Simulation summary

At the PET-OMat-S (machine-learned potential) level, Li4MnCo3O8 (P2/m) shows a cell volume per atom of 9 Å3/atom.

According to PBEsol, Pt2NCl (P-4m2) (+0.8% biaxial strain in the (001) plane) has a cell volume per atom of 15 Å3/atom.